{"formula": "AlB2-type titanium diboride", "sg": "#191", "xc": "PBE", "product of resistivity and electron mean free path along the c direction [10⁻¹⁶ Ω m²]": 26.79}
{"formula": "hexagonal close-packed zinc metal", "xc": "PBEsol", "product of resistivity and electron mean free path along the c direction [10⁻¹⁶ Ω m²]": 7.575}
{"formula": "Ag1 Cd1", "sg": "#166", "xc": "PBE", "product of resistivity and electron mean free path along the c direction [10⁻¹⁶ Ω m²]": 9.162}
{"formula": "L10 AgAu", "sg": "#123", "xc": "PBE+D3(BJ)", "product of resistivity and electron mean free path along the c direction [10⁻¹⁶ Ω m²]": 9.938, "mixing energy relative to Au and Ag in the Fm-3m structure [meV atom⁻¹]": -63.27}
{"formula": "Ag1 Al1", "sg": "#123", "xc": "r2SCAN", "product of resistivity and electron mean free path along the c direction [10⁻¹⁶ Ω m²]": 9.121, "mixing energy relative to Al and Ag in the Fm-3m structure [meV atom⁻¹]": 24.09}
{"formula": "Cu1 Sc1", "sg": "#166", "xc": "PBE", "product of resistivity and electron mean free path along the c direction [10⁻¹⁶ Ω m²]": 9.689}
{"formula": "hcp aluminium", "xc": "PBE", "product of resistivity and electron mean free path along the c direction [10⁻¹⁶ Ω m²]": 4.339}